Computed values

At the r²SCAN level, C₂Ti₃ (C2/m) shows a room-temperature resistivity of 18.0 μΩ·cm.